Calculations on the reaction B-N + HBr → B-Br + H-N of one molecule with one B-N bond in amorphous SiBCN with 8% H (modelled as Si28B24N54C8H10) (at one 1.46 Å bond picked for a low transition state, with the attacked B bonded to 2 N and 1 C, and the leaving N to 1 B and 2 Si at angles of 109° and 114° to the bond) with r²SCAN+rVV10 (remark: this method missed its lab check on reaction energies; the glass is a bond-switching model; this glass's gap and easiest reactions may be those of defects; the molecule falls apart with no barrier; the attacked bond doesn't fully break) yield a reaction free energy (25 °C, 1 bar of each gas) of -0.60 eV, a reaction free energy (400 °C, 1 bar of each gas) of -0.01 eV and a reaction free energy (900 °C, 1 bar of each gas) of 0.75 eV. With r²SCAN+rVV10, we obtain for the reaction W-O + H2S → W-SH + H-O of one molecule with one W-O bond in amorphous WO3 (at one 2.02 Å bond picked as typical, with the attacked W bonded to 5 O, and the leaving O to 2 W at an angle of 170° to the bond) (remark: this method missed its lab check on reaction energies; a learned potential made the glass; other bonds change too; its cells are open ones, with large voids; the search is unsure in glasses with a metal; the attacked bond doesn't fully break) a reaction free energy (25 °C, 1 bar of each gas) of 0.10 eV, a reaction free energy (400 °C, 1 bar of each gas) of 0.70 eV and a reaction free energy (900 °C, 1 bar of each gas) of 1.44 eV. Calculations on the reaction Si-Si + H2 → Si-H + H-Si of one molecule with one Si-Si bond in silicon-rich hydrogenated amorphous silicon nitride (SiN:H) with 13% H (modelled as Si52N56H16) (at one 2.26 Å bond picked for a low transition state, with the attacked Si bonded to 3 N and 1 Si, and the leaving Si to 3 N and 1 Si at angles of 96°, 109° and 122° to the bond) with r²SCAN+rVV10 (remark: this method missed its lab check on reaction energies; the glass is a bond-switching model) yield a reaction free energy (25 °C, 1 bar of each gas) of 0.35 eV, a reaction free energy (400 °C, 1 bar of each gas) of 0.86 eV and a reaction free energy (900 °C, 1 bar of each gas) of 1.54 eV. With r²SCAN+rVV10, we obtain for the reaction As-Se + HCl → As-Cl + H-Se of one molecule with one As-Se bond in As2Se3 glass (at one 2.43 Å bond picked for a low transition state and for a low product, with the attacked As bonded to 3 Se, and the leaving Se to 2 As at an angle of 88° to the bond) (remark: this method missed its lab check on reaction energies; a learned potential made the glass) a reaction free energy (25 °C, 1 bar of each gas) of 0.18 eV, a reaction free energy (400 °C, 1 bar of each gas) of 0.70 eV and a reaction free energy (900 °C, 1 bar of each gas) of 1.36 eV.